Calculated properties

substitutional N at the O site in amorphous InGaZnO4 quenched at 3 K/ps, O site with d(O–Ga) = 1.85 Å and d(O–Zn) = 2.03, 2.07, 2.09 Å in the defect-free cell
functional: r2SCAN meta-GGA
remark: a learned potential made the glass; not checked against measurements, and a related check on crystals missed; one site in one model
trap level Et − Ev (+/-): 0.87 eV

*AlH(CH3)F → *Al(CH3)F + *H on RuAl(100) (Al-terminated)
functional: r2SCAN+rVV10//rev-vdW-DF2
remark: this method puts whole depositions too far uphill
ΔE_rxn (species adsorbed separately): 1.04 eV

SiH4(ads) → SiH3(ads) + H(ads) on NiSi(111) with mixed Ni/Si termination
functional: rev-vdW-DF2
remark: the saddle is mainly another motion than the bond's breaking
TS Si···H distance (bond cleavage): 1.55 Å
imaginary frequency of the transition state (magnitude, rigid slab): 11 cm-1
transition-state net Bader charge of the adsorbate: 0.02 e
E_ZPE(TS) − E_ZPE(IS): 0.01 eV

α-quartz SiO2 (P3221), Ge on Si's site, charge 0, atom: Si with 4 O at 1.61 to 1.62 Å, 4.9 Å from the defect
functional: r2SCAN ΔSCF
remark: such values missed their lab check; the frozen core may make Si's shifts 10 to 20% too large
binding-energy shift of the Si 2p photoemission peak from its position in the defect-free material: 0.03 eV
initial-state contribution to the Si 2p core-level shift relative to the perfect crystal: 0.04 eV
final-state contribution to the Si 2p core-level shift relative to the perfect crystal: -0.01 eV

Si/Ti-terminated (210) face of TiSi with one oxygen atom substituted at a top-layer silicon site, axes b < c < a
functional: BEEF-vdW on rescaled rev-vdW-DF2 geometries
remark: the same calculation in rev-vdW-DF2 missed its lab check on pure metals
substitutional formation energy E_f (μ_O from gaseous H2O minus H2, μ_Si from bulk solid Si): -0.19 eV
segregation energy ΔE_seg referenced to a like site 5.0 Å beneath the surface (negative values favour this site): -0.95 eV

reaction Rh(acac)(CO)2* + H* → Rh(CO)2* + Hacac* on Rh(111), Hacac: acetylacetone (enol), acac: acetylacetonate
functional: rev-vdW-DF2
remark: this method puts whole depositions too far uphill
ΔE_rxn (species adsorbed separately): 0.32 eV

F⁻ formation from gaseous SO2F by electron-induced ion-pair dissociation, leaving SO2⁺
functional: B2GP-PLYP-D3(BJ)//ωB97X-D3(BJ)
remark: not checked against measurements
thermochemical onset at 0 K: 10.60 eV

dissociation step NH(a) → H(a) + N(a) on CsCl-type RuSi(110) terminated by both Ru and Si
functional: harmonic transition-state theory on RPBE//rev-vdW-DF2
log10 of the forward rate constant in s⁻¹ at 200 °C: -0.4
log10 of the forward rate constant in s⁻¹ at 300 °C: 2.0
log10 of the forward rate constant in s⁻¹ at 400 °C: 3.7
common logarithm of the rate constant of the back reaction in s⁻¹ per site, at 300 °C and unit coverages: 6.3